Calculated properties

Q: What does SevenNet-0 (machine-learned potential) give for Au3Bi3In2Sn (space group P3m1)?
A: The bulk modulus is 53 GPa.